PBEsol on HSE06 geometries predicts that the carbon-niobium pair (C<sub>O</sub>–Nb<sub>Zr</sub>) in monoclinic zirconia (charge 0, spin 1/2, on the O site with 4 Zr at a mean 2.21 Å, about C1 symmetry, nucleus: Zr with 6 O at 2.04 to 2.29 Å and 1 C at 2.38 Å, 2.38 Å from the atom with the most spin) (remark: not checked against measurements; this charge is never the stable one) has a ⁹¹Zr quadrupole coupling constant C<sub>Q</sub> of -21.2 MHz.